Simulation summary

We ran HSE06 + transition-state theory with a kT/h prefactor on a Si dangling bond (backed by one Ge, one O and one Si) near the interface of HfO2/SiO2 on Si0.75Ge0.25(001) strained to Si (0.6 Å into the Si0.75Ge0.25 from interface 1, the upper (001) face of Si0.75Ge0.25 against SiO2, total charge -1, reaction: Si-H + H in a bond of the channel → bare Si + H2) (remark: one path at one site in one model; the bonds that change differ from those named; an end point may not be fully relaxed; more than one step, with one saddle converged; this method missed its lab check) and found that its common logarithm of the zero-point-corrected back-reaction rate in s⁻¹ at 125 °C is -1.7 and its common logarithm of the zero-point-corrected back-reaction rate in s⁻¹ at 400 °C is 4.5.

We ran r²SCAN-D4//ωB97X-D3(BJ) on the gas-phase dissociative electron attachment e⁻ + AcOnBu → CH3CH2CH2CH2O⁻ + CH3CO (parent molecule: butyl acetate) (remark: not checked against measurements) and found that its thermodynamic threshold energy at 0 K is 2.39 eV.

When heavily beryllium-doped ZnO (P63mc, 2.78% of the zinc replaced, 1.2×10²¹ dopant atoms/cm³) (periodic charge-neutral doping, pristine r2SCAN lattice constants, SOC not included) is calculated with r²SCAN (remark: not checked against measurements), the dopant scattering strength for electrons 1.05 eV from the band edge at scattering vector 0.60 Å⁻¹, as rms matrix element times cell volume is 36 eV Å³.

We ran LAK ΔSCF on r²SCAN geometries on an O atom (neighbours Ga at 1.91 Å (which has 4 O), Zn at 2.01 Å (4 O), Zn at 2.06 Å (3 O), In at 2.19 Å (4 O); 2.62 Å from the defect) at an O vacancy holding one H (charge +1; as H on metal; the missing O was bonded to 2 In and 2 Zn; nearest metals Zn at 1.8 Å, In at 2.1 Å, In at 2.3 Å, Zn at 2.5 Å and In at 3.1 Å) in amorphous In-Ga-Zn-O (In:Ga:Zn = 1:1:2) (remark: not checked against measurements; a learned potential made the glass; without the cell's charged background, about 0.2 eV higher per unit of positive charge) and found that its oxygen 1s core-level binding energy minus its mean value in the film without defects is 0.76 eV.

We ran transition-state theory on r²SCAN+rVV10 on the reaction IMe → C5H7N2* + H* (by C-H scission, with the H going to the surface's N; IMe = 1,3-dimethylimidazol-2-ylidene) on bare TiN(100) (1.16 nm² cell, gas at 10 Pa) (remark: this method missed its lab check on sticking probabilities; with estimated vibrations) and found that its log10 of the frequency factor for reaction of the adsorbed molecule in s⁻¹ at 250 °C is 12.2 and its log10 k_fwd (k_fwd in s⁻¹, adsorbed reactant) at 250 °C is 3.5.

When an O atom (bonded to 2 In and 1 Ga; 2.93 Å from the defect) at an O vacancy (charge 0; the missing O was bonded to 2 In and 1 Ga; nearest metals Ga at 1.5 Å, In at 1.8 Å, In at 2.4 Å, Zn at 3.2 Å and Zn at 3.2 Å) in melt-quenched amorphous InGaZnO4 (quench rate 3 K/ps) is calculated with LAK on r²SCAN geometries (remark: such values missed their lab check; a learned potential made the glass), the ¹⁷O NMR quadrupolar coupling parameter C_Q is 3.53 MHz.

When the reaction Ru(cyclo[C(CHCH3)CHCHCHCH])* → Ru* + cyclo[C(CHCH3)CHCHCHCH]* on Al-terminated RuAl(100) precovered with 7.4 Al per nm² (lateral cell area: 1.07 nm²) is calculated with harmonic transition-state theory on optB88-vdW//rev-vdW-DF2 (remark: the same calculation in rev-vdW-DF2 missed its lab check on clean surfaces' barriers; an adsorbed state may be short-lived; a lower path, on which other bonds change too, may exist; only an estimate, as no saddle converged), the 300 °C reverse rate constant per site at unit coverages, log10(k/s⁻¹) is 4.5.

We ran PBE0-D3(BJ)//ωB97X-D3(BJ) on the gas-phase dissociation InMe2(AsH3) → InMe(AsH3) + CH3 (remark: not checked against measurements) and found that its ΔE_diss(0 K) is 1.18 eV.

When the gas-phase ion-pair formation e⁻ + MoF5(NHtBu) → MoF4(NHtBu)⁺ + F⁻ + e⁻ is calculated with r²SCAN-D4//ωB97X-D3(BJ) (remark: not checked against measurements), the thermodynamic threshold energy at 0 K is 8.67 eV.

When the reaction SiH2* → SiH* + H* (decomposition of an adsorbed fragment; the group's H moves to a surface Ge atom that is two bonds from its site) bridging the two atoms of one dimer (Ge and Sn) on otherwise clean Ge(001)-(2×1) surface (lateral cell area of 2.56 nm²) is calculated with transition-state theory on HSE06-D3(BJ)//r²SCAN+rVV10 (remark: r2SCAN+rVV10 missed its lab check on barriers; the surface rearranged as it relaxed), the log10 of the rate coefficient in s⁻¹ for crossing the barrier from the path's starting point at 300 °C is 2.2, the log10 of the rate coefficient in s⁻¹ for crossing the barrier from the path's starting point at 400 °C is 3.8 and the log10 of the rate coefficient in s⁻¹ for crossing the barrier from the path's starting point at 500 °C is 5.0.

We ran ωB97M-V/SMD//B3LYP-D4 on the reaction of SiH(SiH3)(OH)-SiH3 (a silicon cluster model) with H3O⁺ in water that hydrolyzes the Si–Si bond (microsolvated by 3 extra waters, 1 mol/L etchant, associative route) (remark: this method missed its lab check; probably too high, as the hydronium must stay beside the bond) and found that its gas-phase electronic contribution to ΔG‡ at 25 °C is 225.8 kJ mol⁻¹, its implicit solvation term in ΔG‡ (25 °C) is -140.7 kJ mol⁻¹, its ZPE contribution to ΔG‡ at 25 °C is 9.5 kJ mol⁻¹, its thermal enthalpy contribution to the Gibbs free energy of activation at 25 °C is -6.6 kJ mol⁻¹ and its −TΔS contribution to ΔG‡ at 25 °C is 65.2 kJ mol⁻¹.

We ran scalar-relativistic LDA on an isolated pair of neutral Si and Ge atoms (lowest electronic state found, relative to the separate atoms) (remark: not checked against measurements) and found that its interaction energy at a separation of 1.1 Å is 41.78 eV, its interaction energy at a separation of 1.2 Å is 26.72 eV, its interaction energy at a separation of 1.3 Å is 16.49 eV, its interaction energy at a separation of 1.4 Å is 9.438 eV, its interaction energy at a separation of 1.5 Å is 4.608 eV and its interaction energy at a separation of 1.6 Å is 1.370 eV.

When dicarbonyl(cyclopentadienyl)cobalt adsorbed on amorphous Si3N4 surface with 4.3 NH2 nm⁻² and 4.3 NH nm⁻² (slab cell with a surface area of 1.16 nm²) is calculated with rev-vdW-DF2//r²SCAN+rVV10 (remark: not checked against measurements; one patch of a glass that a learned potential made; the slab has a lower form), the adsorption energy for molecular (undissociated) adsorption, negative if favourable is -0.64 eV.

When MoOF4 adsorbed on amorphous SiO2 with 4.1 OH/nm² (1.45 nm² surface unit cell, gas-phase pressure of 10 Pa) is calculated with transition-state theory on r²SCAN+rVV10 (remark: not checked against measurements; one patch of a glass that a learned potential made; the slab has a lower form), the log10(θ) at adsorption-desorption equilibrium for the intact molecule, 250 °C, reactions ignored is -3.9.

When an N atom (in C3H10AlN; bonded to 3 C and Al) of reacted AlH3(NMe3) (split into C3H11AlN (on Co and Si) and H (on Co)) on clean Si-Co-Si trilayer-terminated CoSi2(111) (adsorbate coverage of 0.91 per nm²) is calculated with r²SCAN on r²SCAN+rVV10 geometries (remark: other products may be lower; the hole is probably overscreened in this small cell), the Bader charge of N with the core hole (hole charge included) is -1.21 e and the core-hole-induced increase in the adsorbate's Bader electron count (overestimates CT) is 0.46.

When a Cl atom (bonded to 2 Hf of the surface) of reacted Cl2 (split into Cl (on O) and Cl (on Hf)) on bare, unpassivated (-111) surface of the monoclinic polymorph of HfO2 (adsorbate coverage of 0.76 per nm²) is calculated with HSE06 ΔSCF on r²SCAN+rVV10 geometries (remark: its lab check passed, but had no case like this; other products may be lower), the Cl 2p3/2 XPS peak position on a binding-energy scale zeroed at the adsorbate-free surface's vacuum level and calibrated with one measured line is 203.44 eV.

When the (010) surface of antipolar orthorhombic (Pbca) Hf0.5Zr0.5O2 (long axis a, with water at a chemical potential of -1.0 eV from a free molecule's energy at 0 K, lowest termination found) is calculated with r²SCAN+rVV10 (remark: not checked against measurements), the water coverage is 3.9 H2O per nm².

When a free-standing 1.13 nm thick (111) film of PtAl in P213 (16 atomic layers, unlike faces with the top one Pt-terminated and cut 0.87 Å above the next Al layer, 300 K, current along [10-1]) is calculated with RPBE on rescaled r²SCAN geometries (remark: not checked against measurements), the conductance per unit width in the ballistic limit is 3.32 G₀/nm, the ballistic conductance normalised to cross-sectional area is 0.225 ×10¹⁵ S/m², the ballistic G/A as a fraction of the bulk value is 0.995 and the fraction of bulk conductivity at the same constant scattering time is 0.545.

We ran transition-state theory on r²SCAN+rVV10 on the reaction Si-C + NH3 → Si-NH2 + H-C of one molecule with one Si-C bond in hydrogenated a-SiCN containing 39 atom % H (Si36N22C28H54 supercell) (one site picked for a low-lying TS, d(Si–C) = 1.96 Å, attacked Si bound to 1 N + 3 C, leaving C to 1 H + 3 Si, ∠Si–C–X = 102°, 111°, 121°) (remark: not checked against measurements; the glass is a bond-switching model; may be several orders of magnitude too high; no tunnelling or back reaction) and found that its log₁₀ k (k in s⁻¹, from the reactant complex, 25 °C) is -3.5 and its log10 per-bond rate (s⁻¹, equilibrated with 1 bar of gas, 25 °C) is -5.1.

We ran harmonic transition-state theory on RPBE//rev-vdW-DF2 on the reaction MoH(Cp)* → MoH* + (Cp)* on Si-terminated Mo3Si(110) and found that its log10 of the forward rate constant in s⁻¹ at 200 °C is -13.0, its log10 of the forward rate constant in s⁻¹ at 300 °C is -8.4, its log10 of the forward rate constant in s⁻¹ at 400 °C is -5.1 and its 300 °C reverse rate constant per site at unit coverages, log10(k/s⁻¹) is 8.9.

We ran HSE06 ΔSCF on a Si atom (bonded to 2 O at 1.61 to 1.62 Å and 2 Si at 2.31 to 2.35 Å; bonded to the added O; 0.8 Å into the Si0.75Ge0.25 from the interface) at interstitial O (charge 0; 0.3 Å into the Si0.75Ge0.25 from the interface) in a stack of SiO2 on Si0.75Ge0.25(110) strained to Si (remark: atoms' shifts narrowly missed their lab check; one small model of the interface; the frozen core made Si's shifts 12% too large in test molecules) and found that its Si 2p core-level shift (CLS) referenced to the same atom in the defect-free cell is 0.62 eV.

We ran r²SCAN on Ti-Si divacancy in TiSi2 in Fddd (with a the shortest axis and c the longest) (remark: not checked against measurements; a lower path may exist) and found that its saddle-point volume minus initial-state volume for a jump along c is -3.1 Å^3, its attempt frequency ν* along the c axis (Vineyard) is 110 THz and its absolute value of the imaginary vibrational frequency at the transition state for the jump along the c axis is 3.1 THz.

When the gas-phase dissociation ZrCl3(NMe2)⁻ → ZrCl3⁻ + NMe2 is calculated with ωB97M-V//ωB97X-D3(BJ) (remark: not checked against measurements; a ground state's spin is unsure), the E_diss at 0 K is 3.49 eV.

When N on O's site next to interstitial H in monoclinic ZrO2 in P21/c (in its lowest form at each charge) is calculated with DD-r²SCAN (remark: the pair may not be bound; not checked against measurements), the trace of the relaxation volume tensor for q = -2, EF at the VBM is 7.7 Å^3, the relaxation volume at charge -2, Fermi level at the bottom of the conduction band is 7.1 Å^3, the strain derivative of the defect formation energy, dE_f/dε, for biaxial tension in the (001) plane, q = -2, EF at the VBM is -163 meV/% and the formation energy strain slope, uniaxial tension ∥ [100], q = -2, EF − E_VBM = 0 is -146 meV/%.